[r2SCAN+rVV10] hexagonal Ti (0001)/cubic Rb2Se (111) junction (remark: this method failed a lab check: work of separation): work of separation = 0.907 J/m²
[r2SCAN+rVV10] P41212 Ti5Si4(100) on F-43m AlSb(110) (remark: this method failed a lab check: work of separation): work of separation = 1.90 J/m²
[r2SCAN+rVV10] F-43m ZnSe(110) on R-3m CaCN2(11-20), fit 2: work of separation = 0.773 J/m², shortest distance across = 2.08 Å, interface dipole = 2.11 eV
[r2SCAN+rVV10] cubic CaSe (100)/rhombohedral Bi2Se3 (0001) junction: work of separation = 0.304 J/m², shortest distance across = 3.28 Å, interface dipole = -0.251 eV